Calculated properties

Formula	Symmetry	Theory	Net magnetic moment [μB per atom]
Tl2Sn3Se4	Cm	r2SCAN	0.00